{"formula": "Ga on B's site beside an adatom of H in free-standing monolayer h-BN", "xc": "HSE06", "remark": "the conduction band edge is a weakly bound state; such values missed their lab check", "trap depth E_c − E_t (0/+) [eV]": 4.57, "trap depth E_c − E_t (-/0) [eV]": 3.06}
{"formula": "beta-Ga2O3", "sg": "C2/m", "case": "vacancy of Ga next to interstitial H, on the Ga site with 4 O neighbours at a mean 1.84 Å, net spin 1 μB at charge -1 and 0 μB at charge -2, in a metastable form at charge -2", "xc": "HISS", "remark": "such values missed their lab check", "emission FWHM at 0 K for electron capture in charge state -1 [eV]": 0.60}